Calculated properties

* alpha-Rb2Te (001) surface, 10.9 Å thin film: BEEF-vdW electron affinity 2.18 eV [observed: Rb2Te (phase not stated): electron affinity 0.5 eV]
* HfSSe (C2/c), sheet, 2 layers: HSE12s electron affinity 5.00 eV